[r²SCAN] tetragonal CuTi₂Zr₃ (P4/mmm): theoretical band gap = 0.00 eV